{"formula": "NaAg2AsO4", "sg": "#121", "case": "(100) facet, 4.9-Å-thick slab", "xc": "r²SCAN", "electron affinity [eV]": 3.48}
{"formula": "orthorhombic lanthanum yttrium oxide", "case": "(001) facet, 8.8-Å-thick slab", "xc": "WC", "electron affinity [eV]": 1.59}
{"formula": "NaBaAgSnSe4", "sg": "#82", "case": "(100) facet, 7.4-Å-thick slab", "xc": "HSE", "electron affinity [eV]": 3.45}
{"formula": "cristobalite-type germanium dioxide", "sg": "#92", "case": "(101) facet, 12.3-Å-thick slab", "xc": "HISS", "electron affinity [eV]": 4.29}